DFT results

Formula & Symmetry & Theory & Result \\
\hline
Au2SiTe3 & Imm2, no. 44 & r2SCAN+rVV10 & mean Au Bader volume 28.4 Å3; mean Si Bader volume 18.9 Å3; mean Te Bader volume 33.0 Å3 \\
ScNi5Al7 & Imm2 & r²SCAN & mean Sc Bader volume 11.2 Å3; mean Ni Bader volume 19.6 Å3; mean Al Bader volume 9.3 Å3 \\
Y2AgGa & Fm-3m, no. 225 & r²SCAN & mean Y Bader volume 17.1 Å3; mean Ag Bader volume 28.9 Å3; mean Ga Bader volume 30.7 Å3 \\
Ba3Cr2PuO9 & P-3m1, no. 164 & r2SCAN+U & mean Ba Bader volume 21.1 Å3; mean Cr Bader volume 7.8 Å3; mean Pu Bader volume 13.4 Å3; mean O Bader volume 12.3 Å3 \\